Computed values

We ran r²SCAN+rVV10 on isolated Na atom on a suspended pristine 1H-WSe₂ monolayer (relaxed adsorption geometry) (remark: the spin state depends on the k-mesh) and found that its atomic moment of sodium by Hirshfeld analysis is 0.01 μ_B and its M_tot is 1 μ_B.